Task: estimate the LDA result for GeTiV (P4/nmm) (remark: doubtful: it includes the strain energy of another functional's geometry).
Answer: enthalpy of formation -0.63 eV/atom

Task: estimate the RPA@r2SCAN result for potassium azide (R-3m).
Answer: enthalpy of formation 0.00 eV/atom
As measured, KN3 (I4/mcm) has a formation enthalpy of -0.33 kcal/mol.

Q: What does r2SCAN+SOC give for K2NaLiZn2Se4 (C222)?
A: The enthalpy of formation is -1.15 eV/atom.

Task: estimate the optB88-vdW result for CaLa2Ru (P4/mmm).
Answer: enthalpy of formation -0.12 eV/atom

Q: What does r2SCAN+SOC give for AgCu2Ti (I-4m2)?
A: The enthalpy of formation is 0.07 eV/atom.

Task: estimate the SG4 result for BiCsHSc (P3m1).
Answer: enthalpy of formation -0.31 eV/atom

Task: estimate the OFR2 result for Sc2AuO2 (I4/mmm).
Answer: enthalpy of formation -2.61 eV/atom

Task: estimate the r²SCAN result for AlBa2Mg3 (R-3m).
Answer: enthalpy of formation -0.11 eV/atom